Calculated properties

Formula & Space group & Case & Functional & Result \\
\hline
triclinic InGa$_{3}$Al$_{2}$As$_{2}$Sb$_{4}$ & P1, triclinic & P1 order with 43% unlike pairs & GGA-PBEsol & energy relative to the P1 order with 50% unlike pairs 6.311 meV/atom \\
monoclinic ordered In$_{0.75}$Ga$_{0.25}$VO$_{4}$ & C2, monoclinic & - & HSEsol & theoretical band gap 3.06 eV \\